Within transition-state theory on optB88-vdW//r2SCAN+rVV10 (no better than guessing on published processes), the initial uptake of MoCl5 after the inhibitor benzaldehyde (100 Pa; a full layer wherever it stays) on clean W(110) vs. a-Si3N4 bearing 4.3 NH2/nm² and 4.3 NH/nm² (precursor at 10 Pa) (remark: r2SCAN+rVV10 missed its lab check on sticking probabilities; first steps on ideal surfaces, not a film's selectivity; one patch of a glass that a learned potential made; the limits are for a further step that takes 1 s or no time; the slab has a lower form; this approach missed its lab check on selectivity; uptake on Si3N4 may be too high; uptake on W(110) may be too high) is found to have a minimum log10 ratio of the uptake rate on W(110) to that on Si3N4 at 400 °C of -3.8, a minimum log10 ratio of the uptake rate on W(110) to that on Si3N4 at 550 °C of -5.9, an upper bound on log10 of the uptake-rate ratio, W(110) to Si3N4, at 400 °C of -0.2 and an upper bound on log10 of the uptake-rate ratio, W(110) to Si3N4, at 550 °C of -0.4.